Simulation summary

DFT (PBE) run on ordered In0.5Ga0.5AlO3 (Cm) finished: electron effective mass = 0.29 mₑ
DFT-LDA run on potassium chloride, thin (001)-oriented layer, about 12 Å thick, with Tl for the outermost K finished: conduction band minimum below the vacuum level = 2.67 eV
revPBE run on rocksalt tantalum carbide (Fm-3m) (remark: doubtful: it includes the strain energy of another functional's geometry) finished: E_form = -0.66 eV/atom [experiment: formation enthalpy -144.1 kJ/mol (298 K)]
DFT (PBE) run on Li6MnCl8 (Fm-3m) finished: atomic volume = 18.6 Å³/atom
DFT (PBE) run on Ag2CuSn (Pmn2_1), (100) surface plane, 4.6 Å film finished: WF = 4.43 eV
rSCAN run on C49 TiSi2 (Cmcm), (001) surface, 7.1 Å film (remark: doubtful: it includes the strain energy of another functional's geometry) finished: E_surf = 1.69 J/m2
DFT (PBE) run on quartz (silica) (P3_221), (0001) surface plane, 5.5 Å film (remark: doubtful: it includes the strain energy of another functional's geometry) finished: E_surf = 2.18 J/m2 [experiment: SiO2 (quartz, P3121): mean surface energy 0.78 J/m² (powder)]
PET-OMAD-S (machine-learned potential) run on ordered Sn0.25Ge0.75 (Fmm2), Ga_Sn, 1 in 8 finished: substitution energy E_sub = -0.13 eV
DFT (PBE) run on Cd3In (R-3m), (10-10) surface plane, 4.8 Å film finished: ⟨dNN⟩ = 3.067 Å, z_max − z_min of the slab's atomic positions = 3.381 Å, separation of the closest pair of atoms = 3.034 Å
DFT (PBE) run on Hf3TaSe7Te (P3m1) finished: N(E) within ~0.4 eV of EF = 0.290 states/eV per atom
DFT (PBE) run on ZrTi5N6 (C2/m), (100) surface plane, 13.0 Å film finished: N(E) within ~0.2 eV of EF = 0.447 states/eV per atom
DFT (PBEsol) run on Cu3Au-type HfIr3, Sc_Hf, 1 in 8 finished: substitution energy E_sub = 0.87 eV
r2SCAN meta-GGA run on ordered PtPdGe0.5Si0.5 (Cm), Ni_Si (next to 4 Pd and 4 Pt), 1 in 6 finished: N(E) within ~0.4 eV of EF = 0.363 states/eV per atom
WC run on Pt2Rh (P-3m1), (0001) surface plane, 20.4 Å film finished: N(E) within ~0.2 eV of EF = 1.955 states/eV per atom
PBE+D3(BJ) run on ordered In0.75Ga0.25Se (Cm), Cd_Ga, under +1% of biaxial strain in the (10-10) plane, 1 in 4 finished: unit-cell parameter a = 6.909 Å, b lattice parameter = 4.005 Å, lattice constant c = 16.64 Å, average of the 4 shortest interatomic distances from the doping site = 2.681 Å, ΔV_atom/V_atom = 0.980 %
DFT-LDA run on ordered Sn0.125Si0.375Ge0.5 (P3m1) finished: N(E) within ~0.4 eV of EF = 0.081 states/eV per atom